HSE06 hybrid DFT gives trigonal PbMg₂F₆ (No. 162) a calculated bandgap energy of 6.7 eV.
r2SCAN meta-GGA predicts that orthorhombic Ta₆Si₅ (No. 72) has a calculated bandgap energy of 0.0 eV.
HSE06 hybrid DFT gives monoclinic CuV₅O₁₂ (No. 5) a calculated bandgap energy of 1.7 eV.
GW (G₀W₀@r²SCAN) predicts that Cd4Te2SeS (I-42m) has a calculated bandgap energy of 1.6 eV.